Calculated properties

ωB97M-V//ωB97X-D3(BJ) gives gaseous Mo(PMe3)⁻ (in loosely held pieces, anion of: (trimethylphosphine)molybdenum) a lowest-energy spin multiplicity of 6.
ωB97M-V//ωB97X-D3(BJ) predicts that gaseous Ir(CH3N(CH3)NH)F5 (remark: spin-contaminated) has a 2S+1 (ground state) of 2.